r²SCAN predicts that SnGe5Se3Te3 (Cm, no. 8) has a calculated largest eigenvalue gap in the neighborhood of the Fermi level of 0.520 eV and a calculated energy of the lowest unoccupied state relative to the highest occupied state of 0.520 eV.

HSE predicts that As_N in YTiNO2 (I2_12_12_1, no. 24) (substitution level 1/8) has a calculated largest eigenvalue gap in the neighborhood of the Fermi level of 1.842 eV and a calculated energy of the lowest unoccupied state relative to the highest occupied state of 1.842 eV.

HSE gives ordered In0.5Ga0.25Al0.25As (R3m, no. 160) a calculated largest eigenvalue gap in the neighborhood of the Fermi level of 0.774 eV and a calculated energy of the lowest unoccupied state relative to the highest occupied state of 0.774 eV.

PET-OMat-S (machine-learned potential) gives Ga_As (q = 0) (site 2 of 2) in ordered GaP0.25As0.75 (P-4m2, no. 115) (supercell size: 32 atoms, reference: pure elements) an energy of formation of 1.81 eV.

vdW-DF-cx predicts that RuIrO4 (Cmmm, no. 65) has a density of states within about 0.4 eV of the Fermi energy of 0.504 states/eV per atom.

r²SCAN gives the (100) surface of HfTiNb2Ge2 (I4mm) (3.8 Å film) a workfunction of 3.86 eV.

TASK predicts that the Ra2TeH2(1 0 1) surface (I4/mmm, no. 139) (8.5 Å slab) has an ionisation energy of 2.47 eV.

DD-RSH-CAM gives H8CdCuO4Cl4 (P-1, no. 2) (remark: doubtful) a calculated largest eigenvalue gap in the neighborhood of the Fermi level of 6.495 eV.